Calculated properties

PBEsol+DMFT predicts that Ti4Fe2As3 (Amm2) has a maximum dynamically screened moment of a d shell in the paramagnetic state of 1.158 μ_B, a largest unscreened (instantaneous) d-shell local moment of 1.998 μ_B and a quasiparticle mass enhancement of 2.539. PBEsol+DMFT gives copper replacing manganese (CuMn) in Sc2MnS4 (C2/m) (1 in 4) a maximum dynamically screened moment of a d shell in the paramagnetic state of 4.688 μ_B and a largest unscreened (instantaneous) d-shell local moment of 4.722 μ_B. PBEsol+DMFT gives a neutral vacancy on the carbon sublattice (VC) (site 2 of 2) in Nb2CN (P3m1) (32-atom cell) a maximum dynamically screened moment of a d shell in the paramagnetic state of 0.104 μ_B and a largest unscreened (instantaneous) d-shell local moment of 1.666 μ_B. PBEsol+DMFT predicts that MnFe2Al (I4/mmm) has a maximum dynamically screened moment of a d shell in the paramagnetic state of 2.454 μ_B and a largest unscreened (instantaneous) d-shell local moment of 2.911 μ_B.